Calculated properties

With PBE+D3(BJ), we obtain for ReWS2Se2 [P-6m2] an energy of formation of -0.53 eV per atom.